Within rev-vdW-DF2, BH2* on Ru(0001) (remark: this method missed its lab check) is found to have a formation energy (against BH3(g) and H2(g)) of -2.30 eV.
one extra H2O molecule (intact or dissociated into two OH groups) in low-density a-InGaZnO4 (4.75 g/cm³) (at a site beside a void where it rests at charge 0 as two hydroxyls, with O bonded to Zn at 2.00 Å, In at 2.30 Å, In at 2.51 Å, and O bonded to Zn at 2.01 Å, In at 2.19 Å, Fermi level at the conduction band minimum, against water vapour) was studied in DFT-HSE06 (remark: a learned potential made the glass; not checked against measurements, and a related check on crystals missed; without dispersion; one site in one model), where its formation energy (charge 0) equals -0.89 eV.
Within RPBE//rev-vdW-DF2, NH* on Mo(321) (remark: the same calculation in rev-vdW-DF2 missed its lab check) is found to have a formation energy (against NH3(g) and H2(g)) of -0.90 eV.